DFT results

| Formula | Case | Theory | Remark | Result |
|---|---|---|---|---|
| an O vacancy with added N near the interface of amorphous Al2O3 on amorphous InGaZnO4 | 1.4 Å into the amorphous Al2O3 from interface 2 | HISS | one site in one model; a nearby site is lower; a lower state of another sort isn't counted; a lower structure may be missing; includes a wider rearrangement of the stack; not checked against measurements | binding energy (positive if bound) relative to a free N atom (Fermi level at the VBM of amorphous InGaZnO4) 2.96 eV |
| oxygen-vacancy–nitrogen complex near the amorphous SiO2/amorphous InGaZnO4 interface (model no. 2) | within non-crystalline InGaZnO4, 6.6 Å from interface no. 1 | r²SCAN | one site in one model; a nearby site is lower; a lower state of another sort isn't counted; includes a wider rearrangement of the stack; not checked against measurements | binding energy (positive if bound) relative to a free N atom (charge +1 before and after) 4.55 eV |